Simulation summary

amorphous InGaZnO₄ cooled from the melt at 3 K/ps, O atom (bonded to 2 In, 1 Ga and 1 Zn; 3.59 Å from the defect) at an O vacancy (charge 0; the missing O was bonded to 3 In; nearest metals In at 1.9 Å, In at 2.0 Å, In at 2.1 Å, Zn at 2.9 Å and Ga at 3.4 Å); r2SCAN (remark: such values missed their lab check; a learned potential made the glass); ¹⁷O quadrupolar coupling constant C_Q: -2.30 MHz; EFG asymmetry parameter η: 0.41